Computed values

Within r2SCAN, LaZn$_{4}$Si$_{3}$ [P4/mmm, No. 123] is found to have an electronic density of states at the Fermi level N(E$_{F}$) of 0.21 per eV per atom.

BaRhGa [P4/nmm, No. 129] was studied in r2SCAN+rVV10, where its electronic density of states at the Fermi level N(E$_{F}$) equals 0.18 per eV per atom.